Simulation summary

PBE0-D3(BJ) gives the gas-phase reaction GaH2Cl → GaHCl + H (remark: not checked against measurements) a DH_298 (bond dissociation enthalpy) of 313.9 kJ/mol and a ΔrS(298 K, 1 bar) of 121 J/(mol K).
LDA predicts that monoclinic P21/c ZrO2 with 6.25% cation-site La doping and 1.56% of O sites vacant for charge compensation (film constrained in plane to the (111) net of the polar phase, biaxially strained by +2%, own lowest-energy orientation, alloy modeled by one Zr30La2O63 SQS) (remark: not checked against measurements) has a shortest lattice parameter of the pseudocubic cell of 4.962 angstrom, an intermediate-length cell edge in the pseudocubic setting of 5.105 angstrom and a largest of the three pseudocubic cell lengths of 5.318 angstrom.
transition-state theory on r²SCAN+rVV10 gives the reaction HfCp2Me2 → Hf(C5H5)2Me* + Me* (HfCp2Me2 = bis(cyclopentadienyl)dimethylhafnium) on amorphous MoO3 with 4.1 OH/nm² (model of the native oxide on Mo) (in-plane cell area 1.46 nm², pressure of the gas 10 Pa) (remark: this method missed its lab check on sticking probabilities; an upper limit; from a constrained structure, not a true saddle; one patch of a glass that a learned potential made; with estimated vibrations) a log10 of the pre-exponential factor for the reaction from the adsorbed state in s⁻¹ at 250 °C of 12.3 and a base-10 logarithm of the unimolecular rate constant from the adsorbed state in s⁻¹ at 250 °C of 2.9.
r²SCAN+rVV10//rev-vdW-DF2 predicts that CH2CHCH2 adsorbed on Co/Si-terminated CoSi2(110) (remark: the same calculation in rev-vdW-DF2 missed its lab check) has a formation energy referenced to gas-phase CH4 and H2 of 2.26 eV.
LDA predicts that a (110) superlattice of perovskite SrTiO3 and LaAlO3 (1 and 1 cation planes in turn, stress-free) (remark: not checked against measurements) has an energy measured from the phase-separated perovskites 0.5 SrTiO3 + 0.5 LaAlO3 of 59.7 meV per formula unit.
HSE06 predicts that the W_i defect in zinc-blende Ge0.5Si0.5 (remark: a lower state may be missing; a further charge may be stable; this method missed its lab check) has a lower end of the stable charge-state range of 0.00 e.
r²SCAN+rVV10 predicts that a free-standing (001) slab of monoclinic (P21/c) HfO2 with 2 cation layers (with 2 adsorbed H2O per face in a 26 Å² surface unit cell) (remark: not checked against measurements; sensitive to the arrangement of H) has a magnitude of the vacuum-level step across the film of 0.00 eV and an ionisation potential shift relative to the clean slab (measured from the bulk valence band maximum, averaged over the two faces) of -1.12 eV.
optB88-vdW//rev-vdW-DF2 gives the carbon-depositing step CH2CC* → CH2C* + C* on aluminum-terminated Al3Ti(110) (remark: the same calculation in rev-vdW-DF2 missed its lab check; the saddle has no imaginary mode on a rigid slab) an activation energy from the adsorbed reactant of 0.97 eV.
optB88-vdW//r²SCAN+rVV10 gives dicarbonyl(cyclopentadienyl)(ethyl)ruthenium adsorbed on H-passivated Si(100)-2×1 with each dimer atom bonded to one H (slab cell with a surface area of 1.18 nm²) (remark: not checked against measurements) a molecular adsorption energy (negative if bound) of -0.68 eV.
transition-state theory on optB88-vdW//r²SCAN+rVV10 gives the reaction O-H* + MoO2Cl2 → O-MoO2Cl* + HCl at a full inhibitor layer of pyridine (bound by pyridine → pyridine*; 2.1 per nm²), less one molecule per cell, on amorphous SiO2 with 4.1 OH per nm² (1.45 nm² cell, gas at 10 Pa) (remark: not checked against measurements; one patch of a glass that a learned potential made; the slab has a lower form; with estimated vibrations) a log10 of net reaction events per site per second at 250 °C, disregarding competing reactions of 1.2, a log10 of net reaction events per site per second at 400 °C, disregarding competing reactions of 0.9 and a log10 of net reaction events per site per second at 550 °C, disregarding competing reactions of 0.7.
r2SCAN gives a Ga atom (bonded to 4 O; 3.66 Å from the defect) (the lower in shift of 2 such) at an O vacancy holding one H (charge +1; as H on metal; the missing O was bonded to 3 Ga and 1 Zn; nearest metals Ga at 2.1 Å, Zn at 2.2 Å, Ga at 2.4 Å, Ga at 2.5 Å and Ga at 3.1 Å) in low-density amorphous InGaZnO4 (5.53 g/cm³) (remark: not checked against measurements; a learned potential made the glass; the structure isn't a minimum in HSE06; without the cell's charged background, about 0.2 eV higher per unit of positive charge; with the core hole its sign may differ) an initial-state Ga 1s core-level shift (CLS) from the mean Ga binding energy in the defect-free film of -0.14 eV and an initial-state Ga 1s core-level shift (CLS) from the same atom's binding energy in the pristine structure of 0.02 eV.
HISS predicts that interstitial O2 in a-InGaZnO with In:Ga:Zn = 1:1:2 (at the edge of a void, where it stays an S = 1 O2 molecule at net charge 0, neither O attached to a metal atom) (remark: a learned potential made the glass; not checked against measurements, and a related check on crystals missed; one site in one model) has a correlation energy U of -0.12 eV.
r²SCAN+rVV10 predicts that the reaction N-AlMeCl* + H → N-AlCl(CH2)* + H2 (hydrogen abstraction by a radical; following N-H* + AlMe2Cl → N-AlMeCl* + CH4; the grafted Al is bonded to one N and one NH2 of the surface) on AlN(10-10) with NH2 and H coadsorbed on all surface Al and N sites, respectively (one per site) (lateral cell size 0.93 nm²) (remark: not checked against measurements) has a barrier height ΔE‡ referenced to the adsorbed reactant state of 0.26 eV, a transition-state energy relative to the separated reactants of 0.07 eV, a reverse barrier from the adsorbed products of 0.40 eV and an overall activation energy (maximum energy increase from any state to any later state, including desorption) of 0.26 eV.
ωB97M-V//ωB97X-D3(BJ) predicts that the gas-phase dissociative electron attachment e⁻ + TaCl4(OiPr) → TaCl3(OiPr) + Cl⁻ (remark: not checked against measurements) has a thermochemical onset at 0 K of 0.26 eV.
ωB97M-V//PBE0-D3(BJ) gives the gas-phase reaction Sc(OiPr)3 → Sc(OH)(OiPr)2 + propene (remark: not checked against measurements) a 298 K reaction enthalpy of 63.8 kJ/mol, a G(products) − G(reactants) at 298 K and 1 bar of 10 kJ/mol, a G(products) − G(reactants) at 500 K and 1 bar of -29 kJ/mol and a G(products) − G(reactants) at 700 K and 1 bar of -68 kJ/mol.
optB88-vdW//rev-vdW-DF2 predicts that the reaction Mo(N(CH3)2)4* → Mo(CH3NCH2)(N(CH3)2)3* + H* on Si-terminated tetragonal MoSi2(112) (remark: this method puts whole depositions too far uphill) has a reaction energy with each species adsorbed separately of -1.72 eV.
r²SCAN+rVV10 gives dual cation-doped m-HfO2 (P21/c) with La on 12.5% and Ti on 6.25% of cation sites and charge-compensating vacancies on 3.12% of O sites (fully relaxed, single Hf26La4Ti2O62 SQS) (remark: not checked against measurements) a one third of the trace of the optical dielectric tensor of 4.65.
ωB97M-V/SMD//B3LYP-D4 with 12 explicit outer waters and a learned potential's vibrations predicts that the aqueous conversion of [Nb(C6H6O7)(OH)3] (octahedral, singlet, ligand bound by 1 alcohol O and 2 carboxyl O, protonated at carboxyl O ×2) to [Nb(C6H6O7)(OH)3(H2O)] (octahedral, singlet, ligand bound by 1 alcohol O and 1 carboxyl O, protonated at carboxyl O ×2) (balanced by liquid water; ligand, in any protonation state: citrate) (remark: not checked against measurements; unsure by about 10 kJ/mol) has a standard Gibbs free energy change at 25 °C of 9.0 kJ/mol.
rev-vdW-DF2//r²SCAN+rVV10 gives N2O adsorbed on fluorinated bixbyite In2O3(111), with 10.1 F per nm² (coverage 0.56 per nm², intact) (remark: not checked against measurements; one of several forms of this termination) an energy of adsorption, negative when adsorption is favorable of -0.37 eV.
rev-vdW-DF2 with HSE06 band edges predicts that Mg on Y's site in cubic Y2O3 [Ia-3] (on the 24d site with 6 O neighbours at a mean 2.28 Å, with the pure elements as reservoirs) (remark: not checked against measurements) has a midgap formation energy of 3.69 eV and a defect charge state q (EF at midgap) of -1 e.
r²SCAN-D4/SMD//B3LYP-D4 with 12 explicit outer waters gives the aqueous equilibrium [Ga(H2O)6]³⁺ + S2O3²⁻ ⇌ [Ga(S2O3)(H2O)5]⁺ + H2O (ligand, in any protonation state: thiosulfate) (remark: the same calculation in ωB97M-V/SMD missed its lab check; the method's mean absolute error on like measurements is 1.9 log units) a log K for binding at 25 °C of 1.0.
transition-state theory on optB88-vdW//r²SCAN+rVV10 predicts that HfCl4 adsorbed on a full inhibitor layer of HCOOH (bound by HCOOH + NH2* → CHO2* + NH3; 4.3 per nm²), less one molecule per cell, on amorphous Si3N4 with 4.3 NH2 and 4.3 NH per nm² (1.16 nm² cell, gas at 10 Pa) (remark: not checked against measurements; one patch of a glass that a learned potential made; the slab has a lower form; with estimated vibrations) has a log10 of the fractional coverage of physisorbed or chemisorbed intact molecules in equilibrium with the gas at 250 °C, not counting reactions of 0.0.
PBEsol ΔSCF on r²SCAN geometries predicts that the Vac_O-Vac_O associate in sinoite (Si2N2O) (charge +2, atom: Si with 3 N at 1.75 to 1.77 Å, 1.4 Å from the defect) (remark: such values missed their lab check; the frozen core may make Si's shifts 10 to 20% too large) has a Si 2p binding energy shift with respect to the pristine bulk of 0.60 eV.
r²SCAN+rVV10 predicts that gallium-doped wurtzite Al0.67Sc0.33N (8.33% of cation sites) ((0001) growth plane, 0% biaxial strain, disorder represented by a single quasi-random Al28Sc16Ga4N48 supercell) has an effective coordination number of Al of 4.0, an average bond length of Al of 1.907 angstrom, an effective coordination number of Sc of 4.0, an average bond length of Sc of 2.074 angstrom, an effective coordination number of Ga of 4.0 and an average bond length of Ga of 1.959 angstrom.